Simulation summary

compound & symmetry & system & method & remark & result \\
\hline
barium scandium arsenide (BaScAs) & P4/nmm & - & MS-PBEl & - & density of states within about 0.4 eV of the Fermi energy 0.918 states/eV per atom \\
In1 S3 Si1 & P-31m & +1% isotropic strain within the (0001) plane & r²SCAN+D3(BJ) & without LO-TO splitting & highest phonon wavenumber at q = 0 (without LO–TO splitting) 590 cm^-1 \\